{"compound": "Hf2MnCo", "space_group": "I4/mmm", "method": "RPBE", "remark": "doubtful: the average over energy may be far from the value at the Fermi level itself, and can even change the other way", "electronic density of states near the Fermi level (within about 0.4 eV) [states/eV per atom]": 0.633}